We ran PBE0-D3(BJ)/SMD//B3LYP-D4 on the cleavage of the Si–Ge bond by HF in water for the SiH(OH)2-GeH3 cluster model of SiGe (plus 3 explicit H2O, etchant conc. 1 M, proceeding associatively) (remark: this method missed its lab check; in ωB97M-V/SMD it lies below a neighboring minimum, so is no barrier from that side) and found that its free energy of the third activated complex (H transfer) relative to the sum of the individual reactant free energies at 25 °C is 28.8 kJ mol⁻¹.

We ran PBEsol on Mo (bcc) sigma-5 (310)[001] symmetric tilt boundary containing Pt (one impurity atom per 0.78 nm²) (remark: the same calculation in r2SCAN missed its lab check) and found that its minimum segregation energy over all sites, relative to a substitutional site in bulk Mo (negative if bound) is -0.90 eV.

When β-PdBi2 is calculated with r2SCAN (remark: without dispersion, so weakly bound layers or chains may lie too far apart; the lattice has imaginary phonons at 295 K in one or more functionals), the unit cell dimension a is 3.383 angstrom and the unit-cell edge length c is 13.242 angstrom. Experiment gives it a = 3.362, c = 12.983 Å (β).

We ran r2SCAN on an In atom (bonded to 5 O; 2.57 Å from the defect) at interstitial H (charge -1; as a hydroxyl; nearest metals Ga at 2.5 Å, In at 2.6 Å, Ga at 2.8 Å, In at 3.2 Å and In at 3.3 Å) in amorphous In-Ga oxide (In:Ga = 1:1) (remark: not checked against measurements; a learned potential made the glass; metals trap two of the electrons, and in HSE06 such forms are almost never as stable as charge +1; without the cell's charged background, about 0.2 eV higher per unit of positive charge; with the core hole its sign may differ) and found that its initial-state chemical shift of the In 1s binding energy from its mean in the defect-free film is -0.34 eV and its initial-state In 1s core-level binding energy shift relative to the same atom in the defect-free structure is 0.02 eV.

We ran transition-state theory on optB88-vdW//r²SCAN+rVV10 on the reaction Hf(MeCp)2Me(OMe) → Hf(MeCp)2(OMe)* + Me* (Hf(MeCp)2Me(OMe) = methoxo(methyl)bis(methylcyclopentadienyl)hafnium) at a full inhibitor layer of acetic acid (bound by AcOH → C2H3O2* + ½ H2; 7.6 per nm²) on clean Ru(0001) (1.57 nm² supercell, gas pressure 10 Pa) (remark: not checked against measurements; a surface atom is drawn up, over an unknown barrier; from a constrained structure, not a true saddle; with estimated vibrations) and found that its log k (base 10, k in s⁻¹) for the surface reaction from the adsorbed state at 250 °C is -38.4.

When Sn-alloyed polar Pca2₁ ZrO2 with Sn on 12.5% of cation sites (stress-free, single Zr28Sn4O64 special quasirandom structure, collective polarization reversal through the Pbcm intermediate with oxygen crossing the cation planes) is calculated with LDA (remark: not checked against measurements), the energy barrier to polarisation reversal, ΔEb is 128.4 meV per formula unit, the energy difference between the reversed and initial states at fixed dopant positions is 0.2 meV per formula unit and the switched charge density along c divided by two (Ps) is 69.5 μC cm⁻².

We ran r2SCAN on an O atom (bonded to 2 In, 1 Ga and 1 Zn; 2.74 Å from the defect) at an O vacancy (charge 0; the missing O was bonded to 2 In and 2 Zn; nearest metals In at 1.8 Å, In at 2.2 Å, Zn at 2.5 Å and Zn at 2.6 Å) in low-density amorphous structure of InGaZnO4 at 5.24 grams per cubic centimetre (remark: such values missed their lab check; a learned potential made the glass) and found that its ¹⁷O quadrupole coupling constant (C_Q) is 3.31 MHz and its η (EFG) is 0.28.

We ran r²SCAN+rVV10 on a free-standing (111) film of 5 cation layers cut from polar orthorhombic (Pca21) ZrO2 (polar axis c, with 1 HCl taken up on each face per 46 Å² cell) (remark: not checked against measurements; it may have no barrier to the lower form; only metastable) and found that its ⟨d_bond⟩ in cation layer 1 from the P+ face is 2.142 angstrom, its ⟨d_bond⟩ in cation layer 2 from the P+ face is 2.133 angstrom, its ⟨d_bond⟩ in cation layer 3 from the P+ face is 2.137 angstrom, its ⟨d_bond⟩ in cation layer 4 from the P+ face is 2.134 angstrom and its ⟨d_bond⟩ in cation layer 5 from the P+ face is 2.145 angstrom.

When an isolated pair of neutral Al and Xe atoms (lowest electronic state found, classical scattering by the repulsive part of the potential, by centre-of-mass energy) is calculated with scalar-relativistic CCSD(T) (remark: not checked against measurements), the MTCS at 100 eV is 4.49 Å² and the MTCS at 300 eV is 2.50 Å².

When the zirconium molybdenum phosphide ZrMoP (P-62m) (r²SCAN geometry) is calculated with r²SCAN+SOC, the product of bulk resistivity and electron mean free path for current along a, with constant mean free path is 41.5 ×10⁻¹⁶ Ω m², the resistivity–mean free path product for transport along c, constant-λ approximation is 17.8 ×10⁻¹⁶ Ω m² and the resistivity scaling figure of merit ρλ (constant-λ approximation, from orientation-averaged σ) is 28.7 ×10⁻¹⁶ Ω m².

When ClF3 on the (0001) face of low-quartz SiO2 bearing 9.7 geminal silanol groups per nm² (0.70 intact molecules per nm²) is calculated with rev-vdW-DF2//r²SCAN+rVV10 (remark: the same calculation in r2SCAN+rVV10 missed its lab check), the Ead (negative values indicate attraction to the surface) is -0.50 eV.

When an In atom (bonded to 5 O; to 6 O without the defect; 2.29 Å from the defect) at an O vacancy (charge 0; the missing O was bonded to 3 In; nearest metals In at 1.8 Å, In at 2.3 Å, In at 2.3 Å, In at 3.1 Å and In at 3.6 Å) in amorphous phase of In-Ga-Zn-O with 10:1:1 cation stoichiometry is calculated with HSE06 on r²SCAN geometries (remark: such values missed their lab check, which had only other elements; a learned potential made the glass; it may ionize in a larger cell), the quadrupole coupling constant C_Q of ¹¹⁵In is 363 MHz.

When a Ga atom (bonded to 4 O; 3.69 Å from the defect) at interstitial H (charge -1; as H on metal; nearest metals Ga at 1.7 Å, Ga at 1.7 Å, Ga at 2.8 Å, Ga at 3.1 Å and Zn at 3.3 Å) in amorphous In-Ga-Zn oxide (In:Ga:Zn = 2:1:1) is calculated with r2SCAN (remark: such values missed their lab check; a learned potential made the glass; usually not the lowest form at this charge), the gallium-71 quadrupolar coupling C_Q is -16.8 MHz and the η (EFG) is 0.46.

We ran rev-vdW-DF2//r²SCAN+rVV10 on the reaction [C2H3O2]* + MoCl5 → Cl* + [C2H3O2]MoCl4* at a full inhibitor layer of acetic acid (bound by AcOH → C2H3O2* + ½ H2; 7.4 per nm²) on clean W(110) (1.48 nm² supercell) (remark: not checked against measurements) and found that its transition-state energy referenced to the reactants at infinite separation is 1.53 eV and its energy change of reaction from isolated reactants to adsorbed products is -0.28 eV.

When Ti at the fcc Cu Σ27(115)[1-10] symmetric tilt grain boundary (one impurity atom per 1.00 nm²) is calculated with r2SCAN (remark: this method missed its lab check), the minimum segregation energy over all sites, relative to a substitutional site in bulk Cu (negative if bound) is -0.41 eV.

We ran LC-ωPBE-D3(BJ)/SMD//B3LYP-D4 on the transformation of H2O plus SiH(OSiH3)3 into SiH3(OH) plus SiH(OH)(OSiH3)2 under aqueous conditions (undissociated solutes at 1 mol L⁻¹ in pure water, no explicit solvent molecules) (remark: checked against only a few measurements) and found that its ΔG at 25 °C is 9.9 kJ mol⁻¹.

We ran rev-vdW-DF2 on one Ca atom on free-standing pristine monolayer 1H-NbS2 (at the transition state for passing through) and found that its distance from the sheet's mid-plane is 0.31 angstrom, its Ca Bader charge is 1.33 e, its site-projected moment of Ca (Hirshfeld scheme) is 0.00 Bohr magnetons, its total spin moment M_tot is 0 Bohr magnetons, its nearest-neighbor Ca–S distance is 2.58 angstrom and its nearest-neighbor Ca–Nb distance is 3.13 angstrom.

When a shorted capacitor of tetragonal (P4mm) PbTiO3 (001) between Ir-ended IrAl(001) electrodes (17 cation planes thick, ending in PbO, CsCl-type IrAl strained to fit the film, abrupt single-domain model) is calculated with r²SCAN+rVV10 (remark: the same calculation in HSE06 missed its lab check; the electrode is strained by up to 8.3%; sensitive to the k-mesh), the electron barrier height for polarization directed away from the interface is 0.81 eV, the electron Schottky barrier height with polarization pointing toward the interface is 0.81 eV, the hole Schottky barrier height with polarization pointing away from the interface is 1.22 eV and the Φp (P pointing toward the interface) is 1.22 eV.

When Zn on Si's site in Si2N2O (Cmc21) (charge 0, spin 1, about C1 symmetry, nucleus: Si with 1 O at 1.61 Å and 3 N at 1.71 to 1.74 Å, 1.74 Å from the atom with the most spin) is calculated with PBEsol on HSE06 geometries (remark: the isotropic part lacks core polarization), the Fermi-contact hyperfine coupling a for silicon-29 is 9.80 MHz and the ²⁹Si anisotropic hyperfine parameter b (with A∥ = a + 2b) is 0.15 MHz.

We ran LAK on r²SCAN geometries on an In atom (neighbours O at 2.10, 2.15, 2.16, 2.19, 2.36 and 2.36 Å; nearest metal In at 3.12 Å; 4.72 Å from the defect) at an O vacancy holding one H (charge 0; as H on metal; the missing O was bonded to 4 In; nearest metals In at 1.9 Å, In at 2.0 Å, In at 2.4 Å, In at 3.8 Å and In at 3.8 Å) in amorphous In-Ga oxide (In:Ga = 3:1) (remark: a learned potential made the glass; it may ionize in a larger cell; this form is never the stable one in HSE06) and found that its s contribution to the local spin moment in the PAW sphere is 0.005 electrons, its atomic p spin population (PAW sphere) is 0.002 electrons and its d-orbital spin population in the atom's PAW sphere is 0.001 electrons.

We ran PBE0-D3(BJ)//ωB97X-D3(BJ) on the gas-phase reaction MoCl5 + Si(OCH3)(OSiH3)3 → Mo(OSi(OSiH3)3)Cl4 + CH3Cl (second reactant: a molecular model of a methoxy group; surface modeled: silica) (remark: not checked against measurements) and found that its doublet TS enthalpy relative to isolated reactants (T = 298 K) is 149.0 kJ mol⁻¹.

When the band of the C-H stretch of CH3 bonded to N (the 2nd highest in wavenumber of 3 such; 2 modes per cell) at the reacting site after the step N-H* + Hf(NEtMe)4 → N-Hf(NEtMe)3* + HNEtMe on AlN(10-10) with all Al on-top sites singly occupied by NH2 and all N on-top sites by H (cell area 0.9 nm²) is calculated with rev-vdW-DF2 (remark: not checked against measurements; the product may have lower forms), the infrared band strength per cell for out-of-plane polarisation is 47 km/mol.

When the O_C defect in 3C-silicon carbide (F-43m) (1 × 10²⁰ cm⁻³ defects in the +1 charge state, 1 unpaired electron each, at 300 K in the relaxation time approximation, excluding scattering by free carriers) is calculated with PBEsol (partly with r²SCAN force constants) + T-matrix and Boltzmann transport (remark: the same calculation in r2SCAN missed its lab check on dopants that give free carriers; the defect's scattering is probably a little low; leaves out scattering by the defect's spin or reorientation), the phonon frequency at 50% cumulative lattice thermal conductivity is 3.4 THz and the phonon MFP at 50% thermal conductivity accumulation is 750 nm.

We ran rev-vdW-DF2//r²SCAN+rVV10 on an inhibitor layer of ethanol (bound by EtOH + OH* → C2H5O* + H2O) on amorphous MoO3 with 4.1 OH per nm² (a model of molybdenum's native oxide) (1.46 nm² cell) (remark: r2SCAN+rVV10 missed its lab check on layers' densities and losses; one patch of a glass that a learned potential made) and found that its maximum coverage before sites run out or added molecules gain over 0.6 eV less than the first is 3.4 molecules per nm².